At the MS2 level, Lu2 O9 Sc3 Y1 [No. 156] shows a harmonic mean of the directional hole effective masses of 1.024 m0.
According to r2SCAN, Ba1 N8 Si6 [No. 44] (+5.4% [001]/[010] shear strain) has a harmonic mean of the directional hole effective masses of 1.707 m0, an energy relative to the unstrained structure of 9.199 meV atom⁻¹ and a shear stress τ of 4.567 GPa.
At the WC level, Ge1 N4 Si2 [No. 11] shows a harmonic mean of the directional hole effective masses of 1.082 m0.
At the PBEsol level, In1 N4 Sc2 Y1 [No. 47] (biaxially strained by +1% in the (100) plane) shows a harmonic mean of the directional hole effective masses of 0.547 m0, an energy relative to the unstrained structure of 2.929 meV atom⁻¹ and an average in-plane stress (tensile positive) of 3.966 GPa.
At the PBEsol level, SiSn [R3m] shows a harmonic mean of the directional hole effective masses of 0.095 m0.
According to PBE, F7 Rb3 Ti1 [No. 127] (-0.5% uniaxial strain parallel to [100]) (remark: doubtful: the differences between the cells may be largely numerical noise or rounding) has a harmonic mean of the directional hole effective masses of 5.023 m0.
At the PBE level, In1 O7 Sc1 Si2 [No. 5] shows a harmonic mean of the directional hole effective masses of 2.463 m0.
According to PBE, ordered Hf0.75Zr0.25O2 [No. 115] (+0.5% uniaxial strain parallel to [100]) (remark: doubtful: the differences between the cells may be largely numerical noise or rounding) has a harmonic mean of the directional hole effective masses of 1.253 m0.
At the PBE level, Hf1 O6 Pb2 Zr1 [No. 107] shows a harmonic mean of the directional hole effective masses of 0.545 m0.
According to PBEsol, As2 Ba1 In2 Sr1 [No. 6] has a harmonic mean of the directional hole effective masses of 0.233 m0.
According to PW91, O6 Pb1 Sr1 Ti2 [No. 225] (remark: doubtful) has a harmonic mean of the directional hole effective masses of 1.401 m0.
According to TPSS, rubidium hydroxide [No. 63] (+4.5% [010]/[001] shear strain) (remark: doubtful: it relaxed to a cell whose proportions differ from the given one's by over 8%) has a harmonic mean of the directional hole effective masses of 2.182 m0, an energy relative to the unstrained structure of 0.237 meV atom⁻¹ and a shear stress τ of 0.088 GPa.
At the r2SCAN level, Cl12 Cs3 Pt2 Rb1 [No. 115] (remark: doubtful) shows a harmonic mean of the directional hole effective masses of 3.367 m0.
According to r²SCAN+rVV10, HfSnSe4 [P-3m1] has a harmonic mean of the directional hole effective masses of 0.524 m0.
According to LAK, Mg4 O8 Si1 Sn1 [No. 216] (remark: doubtful) has a harmonic mean of the directional hole effective masses of 3.497 m0.
According to PBE, K3 Sb1 Te4 [No. 161] (-2.4% uniaxial strain parallel to [11-20]) has a harmonic mean of the directional hole effective masses of 0.932 m0, an energy relative to the unstrained structure of 0.277 meV atom⁻¹ and a uniaxial normal stress (compression negative) of -0.082 GPa.
According to PBEsol, ordered Ge0.5Si0.5O2 [No. 9] (under biaxial strain of +1.6% in the (001) plane, other dimensions fixed) (remark: doubtful) has a harmonic mean of the directional hole effective masses of 3.492 m0.
At the PBEsol level, Nb1 O5 Ta1 [No. 10] shows a harmonic mean of the directional hole effective masses of 1.739 m0.
According to PBE, Ge3SiO8 [Immm] has a harmonic mean of the directional hole effective masses of 1.339 m0.
According to PBEsol, Ge1 N2 O1 Si1 [No. 4] (biaxially strained by +2.25% in the (100) plane) (remark: doubtful) has a harmonic mean of the directional hole effective masses of 5.958 m0.
At the PBE level, Bi1 Cu3 S3 [No. 19] (biaxially strained by -2.4% in the (100) plane) shows a harmonic mean of the directional hole effective masses of 0.671 m0, an energy relative to the unstrained structure of 4.158 meV atom⁻¹ and an average in-plane stress (tensile positive) of -1.382 GPa.
According to PBEsol, Ba3HfTi2O9 [Amm2] (+2.4% uniaxial strain along [001]) (remark: doubtful) has a harmonic mean of the directional hole effective masses of 1.285 m0.
According to PBE, AlGaP2 [P3m1] (+1% biaxial strain in the (0001) plane) has a harmonic mean of the directional hole effective masses of 0.333 m0, an energy relative to the unstrained structure of 2.007 meV atom⁻¹ and an average in-plane stress (tensile positive) of 1.712 GPa.
According to WC, vacancy-ordered double perovskite rubidium hexachlorostannate (remark: doubtful) has a harmonic mean of the directional hole effective masses of 1.474 m0.
According to PBEsol, zircon-type ScPO4 [I41/amd] (+1.5% uniaxial strain along [110]) (remark: doubtful) has a harmonic mean of the directional hole effective masses of 2.515 m0.
At the PBE level, Cd4 S1 Se2 Te1 [No. 6] (+1.5% uniaxial strain parallel to [010]) shows a harmonic mean of the directional hole effective masses of 0.149 m0, an energy relative to the unstrained structure of 0.735 meV atom⁻¹ and a uniaxial normal stress (compression negative) of 0.598 GPa.
According to WC, Ag1 Cs2 F6 Y1 [No. 225] has a harmonic mean of the directional hole effective masses of 2.268 m0.
At the PBEsol level, Al3 As1 P1 Sb1 [No. 156] shows a harmonic mean of the directional hole effective masses of 0.244 m0.
According to rVV10, Ga1 In1 Sc2 Se6 [No. 146] (under biaxial strain of +2% in the (0001) plane, other dimensions fixed) (remark: doubtful: the gap is so narrow that the bands may be inverted) has a harmonic mean of the directional hole effective masses of 0.655 m0.
According to PBEsol, Cu1 La1 S2 [No. 14] (16 GPa) has a harmonic mean of the directional hole effective masses of 0.364 m0.
At the LDA level, ZrCl4 [P2/c] (-4.5% uniaxial strain along [010], other dimensions held) (remark: doubtful) shows a harmonic mean of the directional hole effective masses of 1.576 m0.
According to PBE+D3(BJ), Be1 Hg1 Te4 Zn2 [No. 5] (biaxially strained by +2.4% in the (001) plane) has a harmonic mean of the directional hole effective masses of 0.181 m0, an energy relative to the unstrained structure of 9.351 meV atom⁻¹ and an average in-plane stress (tensile positive) of 1.902 GPa.